First-principles data

According to r2SCANh, ZnInPTe in Pmn21 has a calculated bandgap of 1.74 eV. According to r2SCAN meta-GGA, NdCoAsO in P4/nmm has a formation energy from the elements of -1.91 eV per atom. According to HSE06 hybrid DFT, RbKAgO$_{4}$N in #29 has a calculated smallest direct gap of 2.21 eV. According to HSE06 hybrid DFT, Fe$_{3}$Ba$_{2}$O$_{7}$ in #160 has a maximum local magnetic moment of 3.71 μ_B, a μ_0M_s of 0.00 T and an energy by which FM order is favored over the best competing order of -313 meV per magnetic atom. At the r2SCAN+rVV10 level, ordered TlSbSe$_{0.5}$S$_{1.5}$(20-1) surface in #2 (remark: perhaps lowered by a distortion) shows a γ$_{surf}$ of 0.27 J/m². At the DFT (PBEsol) level, BeNiMn$_{6}$Nb$_{4}$(10-11) surface in #164 (NM calculation) shows a γ$_{surf}$ of 3.38 J/m². According to r2SCAN meta-GGA, Fe$_{3}$Lu(0001) surface in #166 has an E$_{vac}$ − E$_{F}$ of 3.09 eV. At the r2SCAN meta-GGA level, orthorhombic Fe$_{3}$B in #62 shows a volume of 9.9 Å3/atom. At the r2SCAN meta-GGA level, AcS$_{2}$ in #2 shows a calculated bandgap of 0.99 eV. At the r2SCAN meta-GGA level, Sr2Y2Se5 in C2/m shows a ρ of 4.50 g/cm³, an E$_{hull}$ (compound itself excluded from the hull) of 27 meV per atom and a cohesive energy of 4.99 eV per atom. At the r2SCAN+rVV10 level, SnCd$_{3}$P$_{2}$S$_{2}$ in #122 shows a net magnetic moment μ of 0.00 Bohr magnetons per atom. At the r2SCAN+rVV10 level, Rh$_{2}$Mn$_{2}$MgP$_{4}$ in #11 shows a formation energy from the elements of -0.57 eV per atom. At the r2SCAN+rVV10 level, siderotil (FeSO$_{4}$·5H$_{2}$O) (remark: the magnetic order is undecided) shows a net magnetic moment μ of 0.19 Bohr magnetons per atom. According to optB86b-vdW, As2TeSeS in P2_1/c, No. 14 has a volume of 25.7 Å3/atom. According to r2SCAN meta-GGA, GaBe$_{5}$Fe$_{5}$Si$_{4}$(001) surface in #79 (NM calculation) has a γ$_{surf}$ of 1.93 J/m². According to HSE06 hybrid DFT, B$_{4}$C in #9 has a calculated smallest direct gap of 3.95 eV. In experiments on B4C (R-3m), the band gap is 2.09 eV (boron carbide, exact stoichiometry not stated; later revised value). At the DFT (PBEsol) level, Be$_{2}$MgN$_{2}$ in #164 shows a shear modulus of 173 GPa and an elastic modulus (E) of 399 GPa. According to r2SCAN meta-GGA, ordered Rb$_{0.25}$K$_{0.5}$Li$_{0.25}$Ge$_{0.5}$Si$_{0.5}$ in #62 has a ρ of 2.59 g/cm³, an E$_{hull}$ (compound itself excluded from the hull) of 7 meV per atom and a cohesive energy of 2.88 eV per atom. According to r2SCAN meta-GGA, ordered BeIn$_{0.75}$Al$_{0.25}$BS$_{4}$ in #81 has a net magnetic moment μ of 0.00 Bohr magnetons per atom. According to DFT-LDA, Bi$_{9}$Lu$_{5}$Ba$_{12}$O$_{42}$ in #12 has a calculated smallest direct gap of 0.42 eV. At the r2SCAN meta-GGA level, PdNbO4 in I41md shows a volume of 11.7 Å3/atom. At the r2SCAN+rVV10 level, LiInI4 in P21/c shows a formation energy from the elements of -0.86 eV per atom. According to r2SCAN meta-GGA, GaFeB in #63 (remark: the magnetic order is undecided) has a maximum local magnetic moment of 2.03 μ_B, a μ_0M_s of 0.65 T, a modulus of the electron spin polarization P(E$_{F}$) of 33 % and an energy by which FM order is favored over the best competing order of 0.0 meV per magnetic atom. At the r2SCAN meta-GGA level, the (11-1) surface of AlVO4 in P2/c shows a γ$_{surf}$ of 0.79 J/m².